DFT results

With r2SCAN, we obtain for Mg2CdGa [I4/mcm] a net moment of 0.00 μB/atom. With r2SCAN, we obtain for the (100) surface of Fe8NiPd3 [P4/mmm] a surface energy of 2.14 J/m2.